Simulation summary

We ran HSE06+D3 on HgGa4Sb4Te [Pmn21] and found that its formation energy per atom is -0.18 eV per atom.

When NiPd3Sb2 [Cmc2_1] is calculated with r2SCAN meta-GGA, the formation energy per atom is -0.35 eV per atom.

When Zr2BeSi [Amm2] is calculated with r2SCAN meta-GGA, the formation energy per atom is -0.68 eV per atom.

When CuNiPdO4 [P4_122] is calculated with r2SCAN meta-GGA, the formation energy per atom is -0.79 eV per atom.